First-principles data

## vacant O site in low-density amorphous InGaZnO4 (mass density 4.75 g/cm³), 168-atom sample no. 3
HISS results
remark: a learned potential made the glass; not checked against measurements
transition level below conduction band (+2/0, between each charge's most stable site): 0.45 eV